First-principles data

DFT-LDA gives Na4Ta3NbO12 [No. 229] (remark: doubtful: the cell and its end members may not have kept one structure) a mixing energy relative to NaTaO3 and NaNbO3 in the Pm-3m structure of 0.173 meV per atom.
DFT (PBE) gives Na3TaNb2O9 [No. 164] (remark: doubtful: the cell and its end members may not have kept one structure) a mixing energy relative to NaTaO3 and NaNbO3 in the Pm-3m structure of 0.325 meV per atom.
DFT-LDA predicts that Na4TaNb3O12 [No. 229] (remark: doubtful: the cell and its end members may not have kept one structure) has a mixing energy relative to NaTaO3 and NaNbO3 in the Pm-3m structure of 0.179 meV per atom.